First-principles data

tetragonal LiLaSiS4 in I-4, no. 82
functional: r²SCAN
ΔHf: -1.60 eV atom⁻¹

orthorhombic uranium dinitride (UN2) in Pnma, no. 62
functional: r²SCAN
ΔHf: -1.32 eV atom⁻¹

rhombohedral calcium hafnate (CaHfO3) in R3c, no. 161
functional: HSE
ΔHf: -3.45 eV atom⁻¹
experiment: CaHfO3 (Pnma): formation enthalpy -433 kcal/mol (298 K)

hexagonal TmInF6 in P-6, no. 174
functional: r²SCAN
ΔHf: -3.64 eV atom⁻¹